rev-vdW-DF2 gives SiH3SiHSiH3 adsorbed on (111)-oriented, Ni/Si-terminated NiSi after prior adsorption of 8.6 CO per nm² (1.16 nm² cell) (remark: the layer rearranges into a higher form than its reference, and a lower one may exist) a shortest bond between an Si atom of the adsorbate and an Si atom of the surface of 2.39 Å, a length of the longest Si-H bond within the adsorbed species of 1.50 Å and a longest Si-Si bond length in the adsorbate of 2.37 Å.
r²SCAN ΔSCF on r²SCAN+rVV10 geometries predicts that a Cl atom (in C2H5Cl3W; bonded to W; accepting an H bond from O; one of 3 alike) of the adsorbed product of the step O-WCl4* + BEt3 → O-WEtCl3* + BEt2Cl (earlier: WCl5 binds at O-H and loses Cl as HCl) on α-cristobalite SiO2(101) surface with 4.9 single silanol groups per nm² (coverage 0.61 per nm²) (remark: its lab check passed, but had no case like this; the product may have lower forms) has a Cl 2p3/2 binding energy (referenced to the vacuum level of the adsorbate-free surface, calibrated to one measured line) of 204.78 eV.
harmonic transition-state theory on optB88-vdW//rev-vdW-DF2 gives CCHCHC* dissociation to 2 CHC* on the Al/Ru termination of RuAl(110) (remark: the same calculation in rev-vdW-DF2 missed its lab check on barriers) a log10 k_fwd (s⁻¹) at 200 °C of 1.1, a log10 k_fwd (s⁻¹) at 300 °C of 3.2, a log10 k_fwd (s⁻¹) at 400 °C of 4.8 and a log10(k_rev/s⁻¹) at 300 °C, per site at unit coverages of 6.0.
RPBE//rev-vdW-DF2 gives cyclo[C(CH3)(SiCl)CHCHCHCH]* on ZrSi2(021), Si termination, indexed with c < a < b (remark: the same calculation in rev-vdW-DF2 missed its lab check) a formation energy relative to CH4(g), SiH4(g), HCl(g) and H2(g) of 6.88 eV.
rev-vdW-DF2 gives the band of the antisymmetric deformation of CH3 bonded to C (4 modes per cell) at the reacting site after the step ZnEt2 → ZnEt* + Et* on uncovered (0001) face of ruthenium (1.0 nm² cell) (remark: not checked against measurements; the product may have lower forms) an absolute IR intensity A per cell (E-field perpendicular to the surface) of 2.0 km/mol.
HSE06 gives tin at the gallium position paired with iron at the gallium position in beta-gallium oxide (C2/m) (charge +1, spin 5/2, on the Ga site with 6 O at a mean 2.00 Å and the Ga site with 6 O at a mean 2.00 Å, about C1 symmetry, nucleus: Ga with 4 O at 1.83 to 1.86 Å, 3.26 Å from the atom with the most spin) an e²qQ/h for ⁶⁹Ga of 14.2 MHz, an asymmetry parameter η of 0.52, a net spin within the atom's Voronoi cell of 0.006 electrons, a s contribution to the site's PAW-sphere spin magnetisation of 0.001 electrons, a p-projected spin magnetization within the atom's PAW sphere of 0.003 electrons and a d contribution to the site's PAW-sphere spin magnetisation of 0.003 electrons.
ωB97X-D3(BJ) gives the reactant-side complex (gas-phase silylation, NiCl2 + SiHCl3 → Ni(SiCl3)Cl + HCl) (triplet) a H–Cl distance (bond formed in the reaction) of 2.95 Å and a MBO of the H–Cl bond that forms in the reaction of 0.00.
HSE06 ΔSCF on r²SCAN+rVV10 geometries gives a C atom (bonded to 3 H and C; one of 6 alike) of intact adsorbed SiH2(NHtBu)2 on clean (-111)-oriented monoclinic ZrO2 surface (coverage 0.75 per nm²) (remark: its lab check passed, but had no case like this) a C 1s binding energy (referenced to the vacuum level of the adsorbate-free surface, calibrated to one measured line) of 289.86 eV.
r²SCAN+rVV10//rev-vdW-DF2 predicts that the reaction 19 Mo2N(s) + MoH2Cp2(g) → 10 Mo2C(s) + 19 MoN(s) + 6 H2(g) (remark: this method missed its lab check, putting depositions too far uphill) has a reaction energy (electronic) of -7.17 eV, a ΔG at 200 °C with each gas at 1 bar of -10.00 eV, a ΔG at 300 °C with each gas at 1 bar of -10.34 eV and a ΔG at 400 °C with each gas at 1 bar of -10.66 eV.
harmonic transition-state theory on rev-vdW-DF2 predicts that the reaction Al(C2H5)(CH3O)* → Al(C2H5)* + CH3O* on Al-terminated D023-ZrAl3(110) (remark: this method missed its lab check on barriers) has a log10 k_fwd (s⁻¹) at 200 °C of 5.8, a log10 k_fwd (s⁻¹) at 300 °C of 6.9, a log10 k_fwd (s⁻¹) at 400 °C of 7.6 and a log10(k_rev/s⁻¹) at 300 °C, per site at unit coverages of 8.1.
r²SCAN on HSE06 geometries gives rhenium at the aluminum position in AlN (aluminum nitride) (charge +3, spin 1/2, about Cs symmetry, nucleus: Al with 4 N at 1.86 to 2.01 Å, 3.23 Å from the atom with the most spin) (remark: the isotropic part lacks core polarization) a ²⁷Al isotropic hyperfine coupling constant of 19.4 MHz and an axial part b of the aluminum-27 hyperfine interaction (A∥ = A_iso + 2b) of 3.22 MHz.
r2SCAN gives S on C's site next to a vacancy of C in 4H-SiC (P63mc) (on the hexagonal site of C and the hexagonal site of C, net spin 1 μB at charge +1 and 0 μB at charge 0) (remark: such values missed their lab check) an emission bandwidth at 0 K for electron capture by a center of charge +1 of 0.38 eV and a photoluminescence linewidth at 0 K for recombination of a valence-band hole with the defect in charge state 0 of 0.35 eV.
r²SCAN+rVV10 gives one N2 molecule in amorphous Al3O3N network (at one cell's bottleneck, in a ring of 5 Al, 2 N and 3 O atoms, centred 2.01 Å from the nearest atom of the undisturbed glass, closest contact N to O 2.15 Å, at the transition state) (remark: a learned potential made the glass; bonds of the glass change; for the intact gas, which may also react with the glass; the gas is partly an ion, which semilocal DFT favours; a lower path may be missing) a net Bader charge on the molecule of -0.42 e, a bond length r of the molecule of 1.131 Å, a greatest distance moved by any atom of the glass of 0.60 Å and a glass deformation energy E_def of 2.28 eV.
r²SCAN+rVV10 on r²SCAN geometries predicts that one impact of a neutral 15 eV Ar atom on rearranged form of amorphous Si3N4 with F and NH (incident along the normal, aimed at a point 0.1 Å from the highest Si atom, on a line that passes 0.69 Å from F 0.6 Å above the top and 0.10 Å from Si 0.8 Å below the top, slab at 0 K, at the moment of the greatest force on the projectile) (remark: not checked against measurements; one trajectory, not a mean; a learned potential made the glass) has a potential energy U, with U = 0 for the slab at rest and the projectile infinitely far away of 4.89 eV.
r²SCAN on r²SCAN+rVV10 geometries gives an O atom (in Br2HOTi; bonded to H and Ti, and to Ti of the surface) of the adsorbed product of the step O-TiBr3* + H2O → O-TiBr2(OH)* + HBr (earlier: TiBr4 binds at O-H and loses Br as HBr) on hydroxyl-covered anatase TiO2(001) with a terminal OH density of 4.7 × 10¹⁴ cm⁻² (coverage 0.78 per nm²) (remark: the real surface's full reconstruction is left out; the product may have lower forms) a Bader atomic charge q(O) in the electronic ground state of -1.26 e, an atoms-in-molecules (AIM) charge on O with the core vacancy present and its charge counted of -0.80 e and a gain in QTAIM electron population of the adsorbate due to the core hole (exaggerates the charge transfer) of 0.30.
LAK on r²SCAN geometries predicts that an O atom (bonded to 4 In at 2.13 to 2.40 Å) in a-In-Zn-O (cation ratio In:Zn = 2:1) (defect-free, quenched sample 7) (remark: such values missed their lab check; a learned potential made the glass) has an oxygen-17 quadrupolar coupling C_Q of 2.00 MHz.